Simulation summary

CSi2O6 (space group #21) | AM05 (remark: doubtful) | m_h* (harmonic average over directions): 2.442 m_0
W3MoSe4Te4 (space group #25), -1% [001] uniaxial strain | PBE+D3(BJ) (remark: doubtful) | m_h* (harmonic average over directions): 1.235 m_0